* In2AlBi3 (Cm): GGA-PBEsol average Bi-site bond length (first coordination sphere) 3.249 Å
* SbBiTeSe2 (Cm): r²SCAN+D3(BJ) average Bi-site bond length (first coordination sphere) 2.792 Å
* BaBi intermetallic (C2/m, No. 12): GGA-PBEsol average Bi-site bond length (first coordination sphere) 3.042 Å